## low-density amorphous structure of InGaZnO₄ at 5.24 grams per cubic centimetre, O atom (of a hydroxyl; neighbours Zn at 1.97 Å (which has 4 O), In at 2.16 Å (3 O), In at 2.55 Å (6 O); H at 0.968 Å; 0.97 Å from the defect) at interstitial H (charge -1; as a hydroxyl; nearest metals Zn at 2.4 Å, In at 2.6 Å, In at 3.0 Å, Ga at 3.2 Å and Ga at 3.2 Å)
r2SCAN meta-GGA results
remark: such values missed their lab check; a learned potential made the glass; metals trap two of the electrons, and in HSE06 such forms are almost never as stable as charge +1; includes a lasting rearrangement of the glass
quadrupole coupling C_Q of ¹⁷O: -6.77 MHz
field-gradient asymmetry η: 0.43